AuCu₂Zn [P4/mmm], neutral copper vacancy defect, 32-atom cell, from the pure elements by r²SCAN -> formation energy 0.56 eV
Sr₂Zn₂Sb₂O [P6₃/mmc], neutral strontium-on-zinc antisite, 42-atom cell, from the pure elements by HSE06 (remark: doubtful: it includes the strain energy of another functional's geometry) -> formation energy 0.70 eV
CsRbK₂Cl₄ [P2/m], neutral rubidium-on-cesium antisite, 32-atom cell, from the pure elements by LDA (remark: doubtful: it includes the strain energy of another functional's geometry) -> formation energy 0.12 eV
SiGe [P6₃mc], neutral germanium vacancy defect (site 1 of 3), 36-atom cell, Ge-rich by MACE-MPA-0 (machine-learned potential) -> formation energy 2.75 eV
HfZrCN [I4̄m2], neutral nitrogen vacancy defect, 32-atom cell, from the pure elements by r²SCAN+SOC (remark: doubtful: it includes the strain energy of another functional's geometry) -> formation energy 3.90 eV
HfZrS₄ [C2/c], neutral sulfur self-interstitial, 36-atom cell, from the pure elements by PET-OMat-S+D3(BJ) (machine-learned potential) -> formation energy 1.07 eV
Hf₃Zr₃CN₅ [Pmm2], neutral hafnium vacancy defect (site 2 of 3), 24-atom cell, from the pure elements by r²SCAN (remark: doubtful) -> formation energy 3.91 eV
Mg2MoPd9 [P4/mmm], neutral Pd vacancy (site 3 of 4), 48-atom cell, from the pure elements by MACE-MPA-0 (machine-learned potential) -> formation energy 1.38 eV
MgPd14In [P4/mmm], neutral Pd vacancy (site 4 of 5), 32-atom cell, from the pure elements by HSE06 (remark: doubtful: it includes the strain energy of another functional's geometry) -> formation energy 1.08 eV
Ag₂Cu₃NiSn₂ [Pm], neutral silver-on-copper antisite (site 3 of 3), 32-atom cell, from the pure elements by LDA (remark: doubtful: it includes the strain energy of another functional's geometry) -> formation energy -0.21 eV
Zn3S2Se [Pm], neutral S vacancy (site 1 of 4), 24-atom cell, from the pure elements by PET-OMat-S (machine-learned potential) -> formation energy 3.60 eV
La₂PtAuZn₄ [Amm2], neutral gold vacancy defect, 32-atom cell, from the pure elements by PBEsol -> formation energy 1.74 eV
In₃GaN₄ [Cm], neutral gallium self-interstitial, 32-atom cell, from the pure elements by PET-OMat-S (machine-learned potential) -> formation energy 3.98 eV
WMoSSe₃ [P6̄m2], neutral selenium-on-tungsten antisite (next to 6 S), 36-atom cell, from the pure elements by r²SCAN+D3(BJ)-ATM -> formation energy 5.54 eV
Ti4CrCN4 [R-3m], neutral C vacancy, 40-atom cell, from the pure elements by r²SCAN -> formation energy 1.31 eV
Pd3Se4 [R-3m], neutral Se vacancy (site 1 of 2), 28-atom cell, Pd-rich by HSE06 (remark: doubtful: it includes the strain energy of another functional's geometry) -> formation energy 0.77 eV
NaPoSe₂ [I4₁/amd], neutral sodium vacancy defect, 32-atom cell, from the pure elements by BEEF-vdW (remark: doubtful: it includes the strain energy of another functional's geometry) -> formation energy 2.27 eV
rosiaite-type manganese antimonate, neutral manganese-on-antimony antisite, 27-atom cell, from the pure elements by WC (remark: doubtful: it includes the strain energy of another functional's geometry) -> formation energy -1.65 eV
CsGeO6I [P312], neutral F interstitial, 27-atom cell, from the pure elements by r²SCAN+D3(BJ)-ATM -> formation energy 0.27 eV
Hg₄SiSe₆ [Cc], neutral selenium vacancy defect (site 4 of 6), 44-atom cell, from the pure elements by HSE06 -> formation energy 1.25 eV
NbCo₂Cu [Fm3̄m], neutral cobalt vacancy defect, 32-atom cell, from the pure elements by r²SCAN+rVV10 -> formation energy 1.00 eV
Ga8TeSe5S2 [P3m1], neutral Ga vacancy (site 5 of 8), 48-atom cell, from the pure elements by r²SCAN+D3(BJ) -> formation energy 2.56 eV
MgZn₅SSe₅ [Pm], neutral magnesium-on-zinc antisite (site 4 of 5), 24-atom cell, from the pure elements by PET-OMAD-S (machine-learned potential) -> formation energy -1.01 eV
HfTa₄Nb₂C₇ [C2/m], neutral interstitial nitrogen atom, 28-atom cell, from the pure elements by PET-OMat-S (machine-learned potential) -> formation energy 3.73 eV